Calculated properties

HISS run on MgSc2Co (#123) finished: average DOS within approximately ±0.2 eV of the Fermi level = 0.237 states/eV per atom, degree of spin polarisation around E_F = 86.81 %, maximum local spin moment = 1.656 Bohr magnetons
LDA run on ZrGaSe (P4/nmm), (100) surface, 7.3 Å film (remark: doubtful: it includes the strain energy of another functional's geometry) finished: surface energy σ = 1.57 J/m²
LAK run on MgTiPd14 (#123) finished: average DOS within approximately ±0.4 eV of the Fermi level = 0.936 states/eV per atom
r2SCAN run on TlSe-type InGaTe2 (I4/mcm) finished: cell parameter a = 8.542 angstrom, c-axis lattice parameter = 6.784 angstrom
HSE12s+SOC run on GaBNP (#156), (11-20) facet, 4.8 Å film finished: calculated electronic band gap = 2.07 eV
N12 run on PdGa (P213), (001) surface, 9.8 Å film finished: average DOS within approximately ±0.2 eV of the Fermi level = 0.309 states/eV per atom
HSE06 run on La4RuIr (#65) finished: calculated electronic band gap = 0.00 eV
PBEsol run on Rb2MgCdF6 (#123), fluorine-site oxygen (OF) (next to 2 Cd), 1 in 18 finished: substitution energy E_sub = 3.93 eV
HSE06 run on Bi2SiO5 (Cmc21) finished: calculated electronic band gap = 4.07 eV
SG4 run on Ti3MoIr2 (#65), (100) facet, 6.5 Å film finished: E_vac − E_F = 4.55 eV
r2SCAN run on Cs2CaCl2I2 (#139) finished: electron band mass = 0.84 mₑ
r2SCAN-L run on Al4Te3S (#221) (remark: doubtful: the cell and its end members may not have kept one structure) finished: E_mix (ref. AlTe and AlS, both Fm-3m) = 59.23 meV/atom
optPBE-vdW run on MnAlSi (#107), (110) facet, 10.6 Å film finished: net magnetization = 0.26 μB per atom
r2SCAN run on Zr2VCN2 (#156) finished: cell parameter a = 3.194 angstrom, c-axis lattice parameter = 7.601 angstrom
PBEsol run on TiWRh3Co3 (#115), neutral tungsten-on-cobalt antisite (WCo) (next to 2 Co, 6 Rh, 2 Ti and 2 W), 32-atom cell finished: average DOS within approximately ±0.4 eV of the Fermi level = 0.828 states/eV per atom
PET-OMat-S (machine-learned potential) run on Sr2Ni2Pd4Sn (#5) finished: G_Hill = 25.80 GPa, E_Hill = 70.35 GPa, highest phonon frequency at q = 0 for the cell used in the calculation = 210.2 cm^-1, E_mix (ref. Sr2Pd6Sn and Sr2Ni6Sn, both C2/m) = 19.21 meV/atom, Poisson's ratio (Voigt–Reuss–Hill average) = 0.363, polycrystalline longitudinal elastic wave velocity v_l = 3.902 km/s
r2SCAN+rVV10 run on Pt2Se3Te (#12), ultrathin sheet, 1 layer finished: cleavage energy E_cl = 0.36 J/m²
PBEsol run on MnFe2PtNi2 (#6) finished: cell parameter a = 4.403 angstrom, b = 2.630 angstrom, c-axis lattice parameter = 6.230 angstrom, lattice parameter β (conventional cell) = 91.45 deg
HSE06 run on Rh2Ni3 (#71), (001) facet, 12.8 Å film finished: calculated electronic band gap = 0.00 eV
HISS run on Ta3MoN4 (#10), (110) facet, 10.0 Å film finished: average DOS within approximately ±0.2 eV of the Fermi level = 0.286 states/eV per atom
PBEsol run on Hf2TiVO8 (Imm2) finished: calculated electronic band gap = 0.00 eV
LDA run on MnB4 (manganese tetraboride) (#58) finished: average DOS within approximately ±0.2 eV of the Fermi level = 0.197 states/eV per atom, degree of spin polarisation around E_F = -11.14 %, maximum local spin moment = 0.570 Bohr magnetons
BEEF-vdW run on NiWO4 (P21/c), (010) surface, 9.3 Å film (remark: doubtful: it includes the strain energy of another functional's geometry) finished: surface energy σ = 0.53 J/m²
r2SCAN run on CdZnSe2 (#160), (11-20) facet, 6.2 Å film finished: mean nearest-neighbor separation = 2.484 angstrom, vertical distance between the film's topmost and bottommost nuclei = 4.748 angstrom, min. internuclear distance = 2.382 angstrom